crystal & space group & case & functional & remark & formation energy [eV per atom] \\
\hline
ZrTaV$_{2}$GeSi & No. 99 & superlattice, 1/1 stacking & DFT (LDA) & doubtful: it includes the strain energy of another functional's geometry & -0.6 \\
AgAuIn$_{2}$ & No. 26 & superlattice, 1/1 stacking & DFT (r2SCAN) & - & -0.1 \\